Within DFT (PBEsol), the (10-10) surface of NiMn in R-3m, rhombohedral (3.5 Å thick film) (remark: doubtful) is found to have a ⟨d_NN⟩ of 2.294 Å, a geometric slab thickness excluding atomic radii of 2.646 Å and a shortest interatomic distance of 2.186 Å.
Within DFT (PBE), the (11-20) surface of LiCuCl2 in P3m1, trigonal (7.8 Å thick film) is found to have a ⟨d_NN⟩ of 2.283 Å, a geometric slab thickness excluding atomic radii of 6.240 Å and a shortest interatomic distance of 2.259 Å.
Within DFT (PBE), an isolated sheet of Sn2Pt2Se5S3 is found to have a ⟨d_NN⟩ of 2.500 Å, a geometric thickness (center to center of the outermost atoms) of 3.099 Å, a length of lattice vector a of 7.475 Å, a lattice constant b of 12.90 Å, an average bond length from S to its 3 closest atoms of 2.484 Å and an average bond length from Se to its 3 closest atoms of 2.643 Å.
Within DFT (PBE), the (110) surface of Na2LiGaAs2 in Cmce, orthorhombic (4.6 Å thick film) is found to have a ⟨d_NN⟩ of 2.620 Å, a geometric slab thickness excluding atomic radii of 3.483 Å and a shortest interatomic distance of 2.375 Å.